DFT results

Formula	Space group	System	Functional	Incompressibility [GPa]
NbPt2Ni	I4/mmm, no. 139	at the lattice parameters of HfPt2Ni	r2SCAN	213
YCu3Al2	Cmmm, no. 65	-	PET-OMat-S (machine-learned potential)	99